With r2SCAN on PBEsol geometries, we obtain for Si on W's site at the ⟨100⟩ edge dislocation in W [Im-3m] (Burgers vector ⟨100⟩, line along ⟨011⟩, glide plane (011), one defect per 8.9 Å of line) (remark: this method missed its lab check) an Eb to the dislocation, positive if attractive of 2.51 eV.
Calculations on a single Nb adatom on Ir(111) with r2SCAN+rVV10 yield a nearest-neighbour distance to Ir at the saddle point for the most facile hop of 2.32 angstrom, a perpendicular height at the transition state for the most favourable hop, referenced to the clean surface's highest atom of 1.84 angstrom, a QTAIM (Bader) charge at the saddle point of the lowest-barrier hop of 1.19 e and an absolute value of the Hirshfeld-projected spin moment on the adatom, easiest-hop TS of 0.00 μ_B.